Formula & System & Functional & Remark & Squared thickness-mode coupling factor k_t² [%] \\
\hline
wurtzite AlN with 4.17% Be and 4.17% Si on the cation sublattice & stress-free, Al44Be2Si2N48 SQS supercell, one configuration & LDA & the same calculation in r2SCAN+rVV10 missed its lab check & 7.5 \\
wz-Al0.75Sc0.25N with a cation-site La concentration of 12.5% & stress-free, Al30Sc12La6N48 SQS supercell, one configuration & HSE06 & the same calculation in r2SCAN+rVV10 missed its lab check & 14.2 \\